DFT results

triclinic C30H30N2O16Y2 in P-1; r2SCAN+rVV10; elastic modulus c24: 3.7 GPa; elastic modulus c25: 0.4 GPa; elastic modulus c26: 10.4 GPa; elastic modulus c34: -2.8 GPa; elastic modulus c35: 2.1 GPa; elastic modulus c36: -11.3 GPa
orthorhombic SnAl2MgBa in Imm2; r2SCAN meta-GGA; reflectivity (450 nm): 58 %; reflectivity (550 nm): 55 %; reflectivity (633 nm): 52 %; reflectivity (650 nm): 52 %
monoclinic SnMgP in C2/m; r2SCAN+rVV10; computed bandgap energy: 0.0 eV
BeS in P63mc; r2SCAN meta-GGA; density of states effective mass for electrons: 1.1 m_0; effective conduction band density of states (300 K): 2.9e+19 cm⁻³; energy separation to the next conduction band: 0.00 eV; effective mass of holes: 1.2 m_0; density-of-states mass m_d* for holes: 1.9 m_0; valence band effective density of states N_v at 300 K: 6.8e+19 cm⁻³
monoclinic Sc3AsTe2 in C2/m; r2SCAN meta-GGA (remark: metallic, and in good metals electrons carry most of the heat); K/G: 1.62; longitudinal sound velocity: 4.94 km/s; transverse wave speed c_T: 2.87 km/s; average acoustic velocity: 3.19 km/s; Debye temperature: 330 K; lower limit of lattice thermal conductivity: 0.72 W/m-K
Ti5Fe7 in P-3m1; r2SCAN meta-GGA; Ti 3d PDOS at E_F (states/eV/Ti atom): 0.62; Fe 3d PDOS at E_F (states/eV/Fe atom): 0.42
orthorhombic Mn6O7F5 in Amm2; r2SCAN+U; μ_0M_s: 0.061 T
shandite-type Tl2Ni3S2; r2SCAN meta-GGA; plasma frequency: 2.80 eV; r.m.s. Fermi speed: 3.13 ×10⁵ m/s; ρ_0 × λ: 21.8 ×10⁻¹⁶ Ω m²; minimum plasma frequency: 2.31 eV; largest principal plasma frequency: 3.02 eV; ρλ along the most favorable axis: 19.1 ×10⁻¹⁶ Ω m²
tetragonal Ni4La2Si3P in P4mm; r2SCAN meta-GGA; interband ε_2 at 3 eV: 11; interband ε_2 at 5 eV: 10
tetragonal Pd4ZrCa3 in P4/mmm; r2SCAN meta-GGA; elastic modulus c11: 108 GPa; elastic modulus c12: 67.5 GPa; elastic modulus c13: 47.1 GPa; elastic modulus c33: 114 GPa; elastic modulus c44: 27.6 GPa; elastic modulus c66: 32.7 GPa
Sr2PdAg3 in Pmm2; r2SCAN meta-GGA; formation enthalpy: -0.3 eV per atom
triclinic Cu2Fe3SbP6O24 in P1; r2SCAN+U shifted to the HSE06 gap; long-wavelength refractive index: 1.75; clamped-ion dielectric permittivity ε(∞): 3.08; n(589 nm): 1.80; static electronic birefringence: 0.085; birefringence Δn at 589 nm: 0.109; Abbe number: 20